compound; space group; case; method; remark; formation energy [eV]
rock-salt lead selenide; -; neutral Pb on the Se site (Pb(Se)), Pb-rich environment, 32 atoms per supercell; PET-OMat-S (machine-learned potential); -; 1.46
tetragonal Sr2NbTiO6; #123; neutral O-site vacancy (V(O)) (next to 1 Nb and 1 Ti), 30-atom simulation cell, with respect to the elemental phases; LAK; doubtful: it includes the strain energy of another functional's geometry; 6.40
Zr4N4Cl3Br; -; neutral Cl vacancy (site 1 of 2) in a sheet, 36-atom cell, from the pure elements; r2SCAN; -; 4.43
trigonal TaPt3SSe7; #156; neutral Pt-site vacancy (V(Pt)) (site 2 of 3), 36-atom simulation cell, with respect to the elemental phases; PBE+D3(BJ); -; 3.20
monoclinic MgAg2; #12; neutral Mg-site vacancy (V(Mg)), Ag-rich environment, 36 atoms per supercell; PBE; -; 0.77
trigonal Ti2VCN2; #156; neutral Ti-site vacancy (v(Ti)) (next to 6 N), 24-atom simulation cell, with respect to the elemental phases; PBE; doubtful: it includes the strain energy of another functional's geometry; 3.41
hexagonal TiTaAlC; #186; neutral Ta on the Ti site (Ta(Ti)), 32-atom simulation cell, with respect to the elemental phases; rev-vdW-DF2; doubtful: it includes the strain energy of another functional's geometry; 0.40
trigonal ordered CdSe0.5Te0.5; #156; neutral Te on the Se site (Te(Se)), 36-atom simulation cell, with respect to the elemental phases; PBEsol; doubtful: it includes the strain energy of another functional's geometry; 0.13
rhombohedral HfZrCN; #160; neutral Hf-site vacancy (V(Hf)), 28-atom simulation cell, with respect to the elemental phases; PET-OMAD-S (machine-learned potential); -; 6.04
InGaAlAs3; Imm2; neutral Li interstitial, 30-atom cell, from the pure elements; WC; doubtful: it includes the strain energy of another functional's geometry; 0.22
rhombohedral Zn3InAlO6; #160; neutral O-site vacancy (V(O)) (site 6 of 6), 33-atom simulation cell, with respect to the elemental phases; PBEsol; -; 4.15
CaCl2-type germanium dioxide; -; neutral Ge-site vacancy (V(Ge)), biaxially strained by -1% in the (100) plane, supercell of 24 atoms, germanium-rich; r²SCAN+rVV10; doubtful: it includes the strain energy of another functional's geometry; 12.49